Relaxed structures from a DFT study of Sc on Si's site at the C core of the 90° Shockley partial in SiC (F-43m)

They can include metastable forms and reference structures, such as a clean host or a free molecule. Learned potentials proposed many of the starting structures, and made any amorphous part.

The defect in the dipole's cell (C288ScSi287, net moment 1 μB), relaxed in r2SCAN:
576
Lattice="15.0888 -15.1411 0.0158 16.9147 15.1411 -0.0209 0 0 12.3218" pbc="T T T"
C 8.447 -7.859 0.008
C 15.644 -5.362 0.006
C 20.922 -5.393 0.009
Si 22.694 -4.798 0.023
Si 6.599 -4.688 0.007
Si 17.431 -4.736 0.006
C 22.744 -2.925 0.023
C 27.828 -2.904 0.01
C 6.522 -2.799 0.003
C 12.195 -2.818 0.001
C 17.536 -2.848 0.005
Si 2.871 -2.194 0.008
Si 14.034 -2.194 0.005
Si 19.337 -2.227 0.001
C 2.612 -0.308 0.03
C 14.298 -0.312 0.008
Si 0.808 0.323 0.001
Si 16.1 0.322 -0.001
Si 6.049 0.361 0.015
C 16.285 2.211 0.003
C 11.074 2.346 -0.005
Si 18.09 2.839 0.001
Si 23.584 2.789 0.049
Si 12.827 2.899 0.003
C 18.159 4.731 0.003
C 23.555 4.718 0
C 12.869 4.765 0.008
Si 14.632 5.378 0.005
Si 19.958 5.35 0.004
Si 25.361 5.359 -0.008
C 9.339 7.238 0.001
C 14.636 7.256 0.008
C 19.97 7.252 0
Si 11.101 7.854 0.024
Si 16.401 7.888 0
Si 21.757 7.895 0
C 16.361 9.776 -0.005
C 21.729 9.795 -0.009
Si 12.818 10.363 0.008
Si 18.125 10.409 -0.009
C 18.026 12.299 -0.017
Si 24.504 -2.315 0.145
Si 10.916 0.501 0.14
C 11.073 9.721 0.053
C 25.096 -0.552 0.414
Si 8.814 0.505 1.166
C 26.541 -0.482 1.297
C 9.41 -2.726 1.447
C 13.054 -12.928 1.538
Si 14.816 -12.292 1.544
C 14.74 -10.404 1.544
C 20.031 -10.371 1.53
Si 11.151 -9.768 1.543
Si 16.507 -9.773 1.545
C 11.144 -7.859 1.542
C 16.489 -7.887 1.545
C 21.774 -7.889 1.54
Si 18.258 -7.258 1.545
Si 12.938 -7.239 1.545
C 18.284 -5.38 1.547
C 7.55 -5.287 1.543
C 12.97 -5.342 1.546
Si 20.056 -4.77 1.549
Si 9.368 -4.652 1.505
Si 14.773 -4.725 1.547
C 20.135 -2.898 1.547
Si 16.696 -2.205 1.544
Si 11.339 -2.147 1.527
C 22.167 -0.471 1.521
C 16.945 -0.32 1.535
Si 18.778 0.303 1.507
Si 30.166 0.319 1.504
C 3.26 2.228 1.53
C 13.651 2.221 1.544
C 18.976 2.193 1.534
C 8.45 2.318 1.466
Si 15.43 2.85 1.544
Si 20.818 2.789 1.53
Si 26.292 2.816 1.526
Si 4.983 2.901 1.515
Si 10.202 2.946 1.526
C 15.499 4.737 1.544
C 20.859 4.703 1.542
C 26.284 4.734 1.527
C 10.221 4.794 1.54
Si 6.697 5.396 1.508
Si 11.99 5.381 1.547
Si 17.279 5.367 1.542
C 17.292 7.259 1.54
C 22.67 7.264 1.542
Si 13.746 7.875 1.548
Si 19.073 7.89 1.538
C 13.708 9.754 1.548
C 19.04 9.787 1.533
Si 15.458 10.398 1.535
Si 20.819 10.434 1.531
C 15.362 12.284 1.52
Si 17.103 12.932 1.52
C 16.88 14.823 1.514
Si 23.544 -7.3 1.553
Si 7.547 -7.218 1.552
C 23.533 -5.452 1.565
Si 25.275 -4.832 1.63
C 3.821 -2.811 1.552
C 14.879 -2.834 1.55
Si 21.908 -2.295 1.555
Si 26.94 -2.317 1.553
Si 5.607 -2.142 1.565
C 5.334 -0.256 1.611
C 11.759 -0.296 1.591
Si 3.479 0.343 1.56
Si 13.503 0.33 1.562
C 24.481 2.32 1.598
Si 22.663 5.342 1.55
C 11.988 7.244 1.559
C 25.23 -2.972 1.723
Sc 24.205 0.235 2.073
C 9.093 -0.275 2.893
Si 8.601 -2.1 3.02
C 29.261 -0.331 3.004
Si 21.372 0.225 3.011
Si 27.389 0.286 2.96
C 27.248 2.183 3.046
Si 7.579 2.944 3.015
C 7.581 4.798 3.043
C 15.715 -12.926 3.084
Si 17.465 -12.288 3.089
C 12.057 -10.411 3.082
C 17.394 -10.405 3.085
Si 13.839 -9.777 3.084
Si 19.149 -9.767 3.081
C 8.446 -7.865 3.091
C 13.825 -7.882 3.084
C 19.127 -7.897 3.085
Si 15.608 -7.256 3.085
Si 20.89 -7.288 3.084
Si 10.241 -7.217 3.079
C 15.643 -5.367 3.086
C 20.89 -5.435 3.092
C 10.258 -5.292 3.069
Si 22.652 -4.872 3.101
Si 12.082 -4.698 3.086
Si 17.427 -4.741 3.086
Si 6.651 -4.631 3.09
C 22.635 -3.05 3.111
C 17.528 -2.853 3.086
C 27.833 -2.896 3.097
C 12.165 -2.801 3.097
C 6.644 -2.665 3.089
Si 2.863 -2.197 3.084
Si 14.024 -2.189 3.093
Si 19.318 -2.239 3.081
C 2.62 -0.307 3.083
C 14.299 -0.306 3.114
C 19.558 -0.348 3.077
Si 0.82 0.324 3.064
Si 10.866 0.348 3.093
Si 16.108 0.323 3.09
C 21.698 2.131 3.091
C 11.017 2.238 3.061
C 16.292 2.211 3.081
C 5.823 2.35 3.067
Si 18.096 2.837 3.074
Si 23.567 2.808 3.133
Si 29.039 2.831 3.051
Si 12.793 2.855 3.078
C 12.848 4.736 3.085
C 18.165 4.733 3.078
C 23.553 4.717 3.125
Si 9.343 5.395 3.076
Si 14.621 5.363 3.083
Si 19.964 5.353 3.079
Si 25.366 5.354 3.073
C 9.337 7.248 3.086
C 14.629 7.246 3.085
C 19.98 7.262 3.077
Si 11.104 7.846 3.103
Si 16.396 7.882 3.079
Si 21.773 7.91 3.079
C 11.083 9.702 3.129
C 16.357 9.771 3.074
C 21.761 9.834 3.071
Si 12.82 10.361 3.093
Si 18.122 10.406 3.07
C 18.021 12.296 3.059
Si 14.454 12.919 3.05
Si 6.014 0.5 3.213
Si 24.307 -2.411 3.311
C 23.712 -0.687 4.179
Si 8.107 0.51 4.251
C 22.253 -0.544 4.52
C 26.7 -0.382 4.542
C 13.039 -12.935 4.614
Si 14.81 -12.299 4.622
C 14.735 -10.409 4.625
C 20.029 -10.368 4.63
Si 11.152 -9.776 4.622
Si 16.504 -9.777 4.626
C 11.14 -7.868 4.618
C 16.485 -7.891 4.626
C 21.776 -7.889 4.625
Si 18.254 -7.263 4.625
Si 23.545 -7.295 4.643
Si 7.544 -7.223 4.632
Si 12.935 -7.246 4.622
C 18.276 -5.386 4.629
C 7.548 -5.294 4.63
C 12.97 -5.35 4.621
Si 20.046 -4.787 4.631
Si 9.364 -4.657 4.621
Si 14.772 -4.73 4.625
C 20.102 -2.917 4.636
C 3.804 -2.83 4.619
C 14.882 -2.841 4.627
C 9.401 -2.73 4.619
Si 21.86 -2.382 4.64
Si 26.952 -2.277 4.631
Si 16.693 -2.207 4.626
Si 5.572 -2.143 4.625
C 16.938 -0.322 4.626
Si 3.418 0.334 4.642
Si 13.438 0.34 4.65
Si 18.741 0.309 4.612
Si 30.151 0.314 4.561
C 3.254 2.227 4.619
C 13.64 2.222 4.623
C 18.96 2.199 4.617
C 8.44 2.319 4.55
Si 15.428 2.846 4.619
Si 20.792 2.806 4.615
Si 26.347 2.81 4.619
Si 4.979 2.906 4.619
Si 10.196 2.899 4.6
C 15.496 4.734 4.622
C 20.848 4.713 4.622
C 26.279 4.714 4.612
C 10.217 4.765 4.611
Si 6.699 5.393 4.595
Si 11.985 5.369 4.627
Si 17.278 5.363 4.619
Si 22.649 5.353 4.643
C 11.986 7.236 4.639
C 17.29 7.254 4.618
C 22.664 7.269 4.627
Si 13.746 7.867 4.627
Si 19.071 7.885 4.616
C 13.712 9.743 4.625
C 19.035 9.779 4.609
Si 15.459 10.396 4.612
Si 20.813 10.424 4.609
C 15.363 12.287 4.595
Si 17.105 12.932 4.596
C 16.885 14.825 4.576
C 23.539 -5.442 4.653
Si 25.296 -4.846 4.692
Si 11.295 -2.151 4.652
C 5.162 -0.282 4.679
C 11.577 -0.268 4.696
C 24.56 2.121 4.71
C 25.277 -2.992 4.758
Si 24.99 0.258 5.087
C 7.824 -0.283 5.961
C 10.27 -5.325 6.148
Si 8.318 -2.135 6.092
C 19.605 -0.344 6.127
C 29.361 -0.339 6.115
Si 21.456 0.248 6.101
Si 27.572 0.261 6.08
C 21.683 2.146 6.143
C 5.875 2.254 6.143
Si 29.046 2.832 6.146
Si 7.589 2.931 6.103
C 7.58 4.785 6.13
Si 18.125 10.409 6.149
C 18.027 12.298 6.14
Si 14.468 12.906 6.138
C 15.71 -12.926 6.164
Si 17.459 -12.286 6.169
C 12.054 -10.413 6.164
C 17.395 -10.399 6.166
Si 13.837 -9.777 6.166
Si 19.148 -9.747 6.163
C 8.442 -7.878 6.171
C 13.822 -7.882 6.165
C 19.135 -7.875 6.165
Si 15.606 -7.256 6.167
Si 20.905 -7.263 6.166
Si 10.24 -7.237 6.16
C 15.639 -5.366 6.168
C 20.923 -5.391 6.173
Si 22.697 -4.801 6.195
Si 6.598 -4.69 6.168
Si 12.088 -4.713 6.162
Si 17.425 -4.739 6.169
C 22.746 -2.917 6.201
C 27.841 -2.917 6.166
C 6.522 -2.8 6.164
C 12.193 -2.822 6.162
C 17.525 -2.85 6.17
Si 2.871 -2.195 6.167
Si 14.031 -2.197 6.166
Si 19.317 -2.23 6.169
C 2.614 -0.308 6.188
C 14.293 -0.314 6.168
Si 0.811 0.322 6.157
Si 16.093 0.322 6.158
Si 6.049 0.361 6.176
C 16.283 2.21 6.161
C 27.267 2.156 6.153
C 11.074 2.345 6.155
Si 18.087 2.84 6.157
Si 23.532 2.75 6.213
Si 12.827 2.898 6.163
C 18.157 4.731 6.161
C 23.55 4.679 6.177
C 12.869 4.764 6.168
Si 25.352 5.334 6.156
Si 9.346 5.381 6.151
Si 14.632 5.377 6.165
Si 19.954 5.35 6.162
C 9.341 7.235 6.162
C 14.636 7.255 6.167
C 19.968 7.251 6.159
Si 11.104 7.844 6.184
Si 16.401 7.887 6.159
Si 21.755 7.893 6.163
C 11.081 9.707 6.213
C 16.361 9.775 6.154
C 21.728 9.794 6.153
Si 12.826 10.353 6.166
Si 24.517 -2.319 6.34
Si 10.916 0.5 6.3
C 25.102 -0.495 6.846
Si 8.814 0.504 7.327
C 26.617 -0.495 7.493
C 9.408 -2.729 7.608
C 8.45 2.317 7.627
C 13.056 -12.933 7.697
Si 14.817 -12.293 7.704
C 14.74 -10.405 7.705
C 20.032 -10.37 7.691
Si 11.132 -9.799 7.706
Si 16.507 -9.772 7.706
C 11.13 -7.882 7.703
C 16.491 -7.886 7.706
C 21.776 -7.888 7.702
Si 12.929 -7.251 7.706
Si 18.261 -7.254 7.706
Si 23.547 -7.302 7.716
Si 7.544 -7.226 7.713
C 23.543 -5.455 7.727
C 12.964 -5.35 7.708
C 18.289 -5.373 7.708
C 7.548 -5.293 7.704
Si 20.063 -4.761 7.712
Si 9.366 -4.657 7.666
Si 14.769 -4.729 7.709
C 20.142 -2.876 7.709
C 3.82 -2.81 7.712
C 14.873 -2.837 7.713
Si 21.916 -2.284 7.728
Si 26.969 -2.336 7.722
Si 16.688 -2.206 7.709
Si 5.607 -2.142 7.726
Si 11.337 -2.149 7.688
C 22.166 -0.392 7.669
C 16.928 -0.319 7.698
Si 3.479 0.343 7.721
Si 13.502 0.329 7.724
Si 18.747 0.308 7.678
Si 30.182 0.314 7.662
C 3.261 2.228 7.691
C 13.651 2.22 7.705
C 18.961 2.197 7.696
Si 26.271 2.733 7.703
Si 15.43 2.849 7.705
Si 20.795 2.803 7.702
Si 4.983 2.901 7.676
Si 10.202 2.944 7.687
C 15.498 4.737 7.705
C 20.849 4.708 7.702
C 26.245 4.672 7.69
C 10.222 4.791 7.701
Si 22.655 5.331 7.72
Si 6.698 5.397 7.67
Si 11.992 5.377 7.708
Si 17.278 5.367 7.703
C 11.99 7.239 7.72
C 17.29 7.259 7.701
C 22.667 7.256 7.702
Si 13.748 7.872 7.709
Si 19.071 7.889 7.699
C 13.712 9.749 7.709
C 19.038 9.787 7.693
Si 15.461 10.395 7.695
Si 20.818 10.434 7.692
C 15.369 12.281 7.68
Si 17.108 12.93 7.679
C 16.891 14.822 7.67
Si 25.291 -4.843 7.79
C 5.334 -0.256 7.772
C 11.757 -0.298 7.752
C 24.38 2.112 7.802
C 25.264 -3 7.876
Si 23.909 0.234 8.054
C 9.093 -0.275 9.054
Si 27.439 0.276 9.106
C 15.716 -12.926 9.244
Si 17.466 -12.287 9.25
C 12.055 -10.414 9.242
C 17.396 -10.403 9.245
Si 13.838 -9.778 9.244
Si 19.151 -9.764 9.241
C 13.825 -7.883 9.244
C 19.131 -7.892 9.245
Si 15.608 -7.255 9.246
Si 20.895 -7.28 9.244
Si 10.237 -7.224 9.24
C 15.644 -5.366 9.247
C 20.901 -5.423 9.25
C 10.256 -5.297 9.229
Si 12.08 -4.7 9.247
Si 17.429 -4.737 9.248
Si 6.65 -4.631 9.249
C 17.531 -2.85 9.247
C 6.644 -2.665 9.249
Si 2.863 -2.197 9.246
Si 19.321 -2.227 9.248
Si 8.6 -2.101 9.181
C 2.621 -0.306 9.245
C 19.547 -0.339 9.229
C 29.299 -0.333 9.161
Si 0.821 0.323 9.227
Si 21.343 0.262 9.205
C 11.018 2.237 9.223
C 16.289 2.212 9.245
C 27.256 2.174 9.208
C 5.823 2.35 9.228
Si 18.092 2.839 9.243
Si 29.039 2.828 9.211
Si 7.579 2.944 9.175
Si 12.793 2.854 9.24
C 12.849 4.735 9.248
C 18.162 4.734 9.242
C 7.581 4.797 9.204
Si 25.354 5.337 9.239
Si 9.344 5.394 9.237
Si 14.621 5.363 9.246
Si 19.96 5.356 9.245
C 9.34 7.246 9.246
C 14.628 7.245 9.248
C 19.978 7.264 9.238
Si 16.396 7.882 9.242
Si 21.771 7.912 9.238
C 16.357 9.771 9.237
C 21.76 9.835 9.23
Si 18.122 10.406 9.232
C 18.021 12.296 9.222
Si 14.466 12.918 9.214
C 8.443 -7.875 9.25
Si 22.667 -4.854 9.259
C 22.672 -3.029 9.256
C 27.851 -2.906 9.265
C 12.162 -2.803 9.258
Si 14.021 -2.19 9.256
C 14.295 -0.307 9.278
Si 10.866 0.347 9.254
Si 16.103 0.323 9.257
C 21.665 2.153 9.261
Si 23.538 2.769 9.335
C 23.548 4.692 9.277
Si 11.108 7.842 9.265
C 11.092 9.692 9.29
Si 12.826 10.357 9.257
Si 24.354 -2.357 9.424
Si 6.013 0.5 9.374
C 23.845 -0.519 9.877
Si 8.106 0.51 10.411
C 22.316 -0.512 10.581
C 26.767 -0.364 10.669
Si 30.154 0.314 10.727
C 8.44 2.319 10.711
C 16.888 14.826 10.742
C 13.043 -12.932 10.774
Si 14.812 -12.298 10.782
C 14.738 -10.407 10.784
C 20.03 -10.367 10.791
Si 11.155 -9.77 10.783
Si 16.506 -9.774 10.786
C 11.143 -7.863 10.779
C 16.489 -7.888 10.786
C 21.777 -7.887 10.784
Si 18.259 -7.258 10.785
Si 23.546 -7.291 10.8
Si 7.544 -7.22 10.79
Si 12.938 -7.242 10.783
C 18.285 -5.379 10.788
C 23.542 -5.44 10.808
C 7.548 -5.291 10.788
C 12.972 -5.347 10.782
Si 20.058 -4.772 10.789
Si 25.297 -4.832 10.84
Si 9.364 -4.656 10.781
Si 14.775 -4.728 10.786
C 20.132 -2.899 10.787
C 3.804 -2.83 10.781
C 14.884 -2.839 10.788
C 9.401 -2.729 10.779
Si 21.904 -2.339 10.78
Si 26.949 -2.263 10.786
Si 11.294 -2.15 10.813
Si 16.697 -2.205 10.788
Si 5.572 -2.143 10.786
C 5.161 -0.282 10.841
C 16.942 -0.32 10.789
Si 3.416 0.335 10.804
Si 13.438 0.341 10.813
Si 18.75 0.311 10.779
C 3.254 2.228 10.78
C 13.639 2.222 10.786
C 18.959 2.202 10.785
Si 15.427 2.847 10.784
Si 20.793 2.81 10.794
Si 26.347 2.822 10.779
Si 4.979 2.907 10.779
Si 10.196 2.9 10.761
C 15.496 4.735 10.786
C 20.847 4.717 10.788
C 26.286 4.726 10.771
C 10.217 4.765 10.772
Si 6.699 5.395 10.755
Si 11.985 5.37 10.791
Si 17.278 5.364 10.783
Si 22.65 5.358 10.797
C 11.986 7.237 10.804
C 17.29 7.255 10.781
C 22.663 7.274 10.78
Si 13.746 7.869 10.791
Si 19.071 7.885 10.779
C 13.712 9.744 10.793
C 19.035 9.78 10.772
Si 15.459 10.398 10.777
Si 20.813 10.424 10.77
C 15.364 12.289 10.764
Si 17.106 12.933 10.761
C 25.273 -2.989 10.888
C 11.576 -0.267 10.858
C 24.572 2.155 10.867
Si 25.012 0.268 11.052
C 7.824 -0.282 12.122
Si 27.554 0.287 12.228
C 15.709 -12.926 12.326
Si 17.459 -12.286 12.33
C 12.063 -10.4 12.324
C 17.395 -10.399 12.327
Si 13.843 -9.771 12.326
Si 19.148 -9.747 12.323
C 13.827 -7.876 12.325
C 19.135 -7.875 12.326
Si 15.61 -7.252 12.327
Si 20.904 -7.263 12.324
Si 10.246 -7.225 12.32
C 10.274 -5.316 12.308
Si 12.092 -4.708 12.322
Si 8.318 -2.134 12.253
C 19.645 -0.344 12.274
C 29.349 -0.331 12.283
Si 21.562 0.232 12.257
C 21.723 2.146 12.308
C 27.277 2.184 12.312
C 5.874 2.255 12.304
Si 29.05 2.843 12.303
Si 7.589 2.931 12.263
C 7.58 4.786 12.29
Si 9.345 5.384 12.311
Si 14.458 12.915 12.302
